{"formula": "an isolated pair of neutral Y and Bi atoms", "case": "lowest electronic state found, relative to the separate atoms", "xc": "scalar-relativistic LDA", "remark": "not checked against measurements; lacks spin-orbit coupling, which matters here", "interatomic potential at 1.1 Å [eV]": 193.6, "interatomic potential at 1.2 Å [eV]": 130.4, "interatomic potential at 1.3 Å [eV]": 88.87, "interatomic potential at 1.4 Å [eV]": 60.61, "interatomic potential at 1.5 Å [eV]": 41.15, "interatomic potential at 1.6 Å [eV]": 27.56}
{"formula": "single gas-phase pair of neutral Ne and Pt atoms", "case": "lowest state found, E(AB) − E(A) − E(B)", "xc": "scalar-relativistic LDA", "remark": "not checked against measurements", "interatomic potential at 0.6 Å [eV]": 632.1, "interatomic potential at 0.7 Å [eV]": 364.4, "interatomic potential at 0.8 Å [eV]": 219.5}
{"formula": "single gas-phase pair of neutral Si and Fe atoms", "case": "lowest state found, E(AB) − E(A) − E(B)", "xc": "scalar-relativistic Hartree-Fock", "remark": "not checked against measurements", "interatomic potential at 1.8 Å [eV]": 2.155, "interatomic potential at 2 Å [eV]": 0.321}
{"formula": "single gas-phase pair of neutral Fe and Br atoms", "case": "lowest state found, E(AB) − E(A) − E(B)", "xc": "scalar-relativistic CCSD(T)", "remark": "not checked against measurements", "interatomic potential at 1.5 Å [eV]": 8.785, "interatomic potential at 1.6 Å [eV]": 4.322}
{"formula": "an isolated pair of neutral Lu and Os atoms", "case": "lowest electronic state found, relative to the separate atoms", "xc": "scalar-relativistic r²SCAN", "remark": "not checked against measurements", "interatomic potential at 0.45 Å [eV]": 7151.9, "interatomic potential at 0.5 Å [eV]": 5026.5, "interatomic potential at 0.6 Å [eV]": 2547.7, "interatomic potential at 0.7 Å [eV]": 1366.1, "interatomic potential at 0.8 Å [eV]": 767.5, "interatomic potential at 0.9 Å [eV]": 441.5}
{"formula": "single gas-phase pair of neutral Fe and Cu atoms", "case": "lowest state found, E(AB) − E(A) − E(B)", "xc": "scalar-relativistic r²SCAN", "remark": "not checked against measurements", "interatomic potential at 2 Å [eV]": -1.371}
{"formula": "single gas-phase pair of neutral Te and Os atoms", "case": "lowest state found, E(AB) − E(A) − E(B)", "xc": "scalar-relativistic CCSD(T)", "remark": "not checked against measurements; lacks spin-orbit coupling, which matters here", "interatomic potential at 1.2 Å [eV]": 131.0, "interatomic potential at 1.3 Å [eV]": 85.30, "interatomic potential at 1.4 Å [eV]": 54.29, "interatomic potential at 1.5 Å [eV]": 33.70, "interatomic potential at 1.6 Å [eV]": 20.23, "interatomic potential at 1.8 Å [eV]": 5.814}
{"formula": "an isolated pair of neutral O and Lu atoms", "case": "lowest electronic state found, relative to the separate atoms", "xc": "scalar-relativistic CCSD(T)", "remark": "not checked against measurements", "interatomic potential at 0.2 Å [eV]": 8985.4, "interatomic potential at 0.25 Å [eV]": 5472.4, "interatomic potential at 0.3 Å [eV]": 3552.2, "interatomic potential at 0.35 Å [eV]": 2373.8, "interatomic potential at 0.4 Å [eV]": 1627.2, "interatomic potential at 0.45 Å [eV]": 1147.7}